When an O atom (bonded to 2 In and 1 Zn; 2.97 Å from the defect) at an O vacancy (charge +2; the missing O was bonded to 1 In, 2 Ga and 1 Zn; nearest metals Ga at 1.9 Å, Ga at 2.0 Å, Zn at 2.1 Å, In at 2.5 Å and Zn at 3.7 Å) in underdense amorphous InGaZnO4 of density 5.24 g/cm³ is calculated with r²SCAN (remark: such values missed their lab check; a learned potential made the glass; includes a lasting rearrangement of the glass), the oxygen-17 quadrupolar coupling C_Q is 4.15 MHz and the electric field gradient asymmetry parameter is 0.53.